Computed values

When NbMnC (space group P-62m, no. 189) (cell parameters taken from HfMnC) is calculated with DFT (LDA), the density of states within about 0.2 eV of the Fermi energy is 0.672 states/eV per atom.

When RuAu2O2F4 (space group C2/m, no. 12) is calculated with DFT (r2SCAN) (remark: doubtful: it relaxed to a cell whose proportions differ from the given one's by over 8%), the mh* (harmonic average over directions) is 1.673 m₀ and the median energy of optical excitations is 1.629 eV.

We ran DFT (PBEsol) on In4BP5 (space group R3m, no. 160) (cell parameters taken from Ga4BP5) and found that its calculated electronic band gap is 0.00 eV.

We ran DFT (LDA) on MnFeGe (space group P6_3/mmc, no. 194) (P = 3 GPa) and found that its magnetic moment is 0.88 μ_B/atom.

We ran LDA (VWN) on beta-MoGe2 (space group I4/mmm) (+0.8% uniaxial strain along [110]) and found that its density of states within about 0.2 eV of the Fermi energy is 0.244 states/eV per atom and its Fermi-surface average of vF is 3.831 10⁵ m/s.

We ran DFT (r2SCAN) on InGaAlSb3 (space group Cm, no. 8) (uniaxial [001] strain of +1.5%) (remark: without LO-TO splitting) and found that its highest-frequency Γ mode without LO–TO splitting is 309 cm⁻¹.

We ran rev-vdW-DF2 on NbMo2S3Se3 (space group P3m1, no. 156) (uniaxial [1-100] strain of +1%) and found that its volume per atom is 19.6 Å³/atom.

We ran hybrid DFT (HSE06) on LiLa2RuO6 (space group C2/m) (-3.6% biaxial strain in the (001) plane, other dimensions held) and found that its magnetic moment is 0.30 μ_B/atom.

We ran r2SCAN+rVV10 on TiFe4In (space group F-43m, no. 216) (remark: doubtful) and found that its E_form is -0.11 eV/atom.

We ran DFT (PBEsol) on Al4BNP4 (space group R3m) and found that its E_form is -0.43 eV/atom.

When Sb2O2Se (space group Immm) is calculated with DFT (r2SCAN), the E_form is -0.75 eV/atom.

We ran hybrid DFT (HSE06) on Mn2Hf2CSi2 (space group I4/mmm) and found that its magnetic moment is 1.06 μ_B/atom.

We ran DFT (PBEsol) on Cu2CdCl4 (space group I-42m, no. 121) and found that its E_form is -0.69 eV/atom.

We ran HSE06+D3 on C6H6N4O2 (space group P-1, no. 2) and found that its calculated smallest valence-to-conduction band gap at the same k-point is 4.043 eV.

When CaHfNb2O8 (space group I-4m2, no. 119) is calculated with DFT (r2SCAN), the mh* (harmonic average over directions) is 1.603 m₀ and the median energy of optical excitations is 8.376 eV.

We ran hybrid DFT (HSE06) on C10H8Br2F2N2Ni (space group P-1, no. 2) (P = 0.5 GPa) and found that its calculated smallest valence-to-conduction band gap at the same k-point is 3.648 eV.

We ran WC on Pb2STe (space group Fddd) (I-4m2 order) and found that its energy per atom referenced to the I41/amd atomic arrangement is 0.000 meV atom⁻¹.

When CaHfN2 (space group I4_1/amd, no. 141) is calculated with hybrid DFT (HSE06), the optical absorption threshold at 10 per micron is 2.632 eV, the reflectance at 589 nm is 24.99 %, the index of refraction at 589 nm is 2.961, the k at 589 nm is 0.315, the index of refraction at 193 nm is 2.598 and the k at 193 nm is 1.277.

When PbCd3S4 (space group Pm, no. 6) is calculated with hybrid DFT (HSE06), the E_form is -0.62 eV/atom.

When an ultrathin sheet of ordered TiSe0.75Te1.25 (cell parameters taken from Zr4Se3Te5) is calculated with r2SCAN+rVV10 (remark: doubtful), the IP is 5.10 eV.

We ran MACE-MPA-0 (machine-learned potential) on Pd2Sn3 (space group P-3m1, no. 164) and found that its lowest zone-center optical phonon frequency (negative if imaginary) is 48.39 cm⁻¹.

When Ag5Pt2 (space group I4/mmm, no. 139) is calculated with DFT (r2SCAN), the bulk elastic modulus is 135 GPa.

We ran PBEsol+SOC on CeCoAl4 (space group Cmcm, no. 63) and found that its density of states within about 0.4 eV of the Fermi energy is 1.248 states/eV per atom.

When Au3Cu7 (space group C2/m, no. 12) (uniaxial [100] strain of +1.2%) is calculated with MACE-MPA-0 (machine-learned potential), the total energy per atom referenced to zero strain is 0.633 meV atom⁻¹ and the uniaxial tensile stress (negative in compression) is 1.195 GPa.

When Rb2CuCl3 (space group I4/mmm, no. 139) is calculated with DFT (LDA) (remark: doubtful: it includes the strain energy of another functional's geometry), the E_form is -1.36 eV/atom.

We ran PET-OMAD-S (machine-learned potential) on BaRu2SbP (space group I4mm) and found that its elastic stiffness coefficient c44 is 38.64 GPa, its ν (Hill average) is 0.273, its polycrystalline longitudinal sound velocity is 4.114 km s⁻¹, its transverse sound velocity vt of the polycrystalline aggregate is 2.299 km s⁻¹ and its θD from the mean sound velocity is 274.0 K.

When MnRhCoAl (space group F-43m, no. 216) is calculated with RPA@PBEsol (remark: doubtful: it includes the strain energy of another functional's geometry), the E_form is -0.51 eV/atom.

We ran DFT (PBEsol) on calcium titanium trioxide (space group Amm2, no. 38) and found that its mh* (harmonic average over directions) is 1.274 m₀.

We ran DFT (PBEsol) on Rb2TiF5 (space group P4/mmm, no. 123) and found that its E_form is -3.09 eV/atom.

When LaAgTiO4 (space group P4/nmm, no. 129) (P = 3 GPa) is calculated with hybrid DFT (HSE06), the calculated smallest valence-to-conduction band gap at the same k-point is 3.441 eV.

When tetragonal perovskite strontium hafnium oxide (uniaxial strain ∥ [110]: +1.5%, transverse dimensions constant) is calculated with hybrid DFT (HSE06), the average nearest-neighbor distance ⟨dNN⟩ is 2.185 Å, the shortest Hf nearest-neighbour distance is 2.064 Å and the longest Hf–neighbour distance in the first coordination sphere is 2.093 Å.

When GeClBr (space group C2/m, no. 12) (P = 2 GPa) is calculated with GAM, the calculated smallest valence-to-conduction band gap at the same k-point is 2.360 eV.